Calculated properties

- MgCoC (space group P42/mmc): DFT-r2SCAN cell volume per atom 12.2 A^3/atom
- FeLaO5Sn (space group Pc): r²SCAN+U+rVV10 cell volume per atom 13.1 A^3/atom
- ZrCO4 (space group C2): r²SCAN+rVV10 cell volume per atom 12.2 A^3/atom
- AgAlCrTaVW (space group P3m1): DFT-r2SCAN cell volume per atom 15.8 A^3/atom
- Ga2Si (space group P2/c): DFT-r2SCAN cell volume per atom 19.8 A^3/atom
- CuZrO3 (copper zirconate) (space group P2_1): DFT-r2SCAN cell volume per atom 11.2 A^3/atom
- Os3Ti (space group R-3m): DFT-r2SCAN cell volume per atom 14.5 A^3/atom
- MnPoO3 (space group Pbca): r²SCAN+U cell volume per atom 14.2 A^3/atom
- Mg3Ga2N4 (space group P42/n): DFT-r2SCAN cell volume per atom 12.4 A^3/atom
- O5RuV2 (space group P-1): r²SCAN+U cell volume per atom 10.1 A^3/atom
- HfLaMnO5 (space group Cc): r²SCAN+U cell volume per atom 12.3 A^3/atom
- C2F2Ge5 (space group P-1): r²SCAN+rVV10 cell volume per atom 18.6 A^3/atom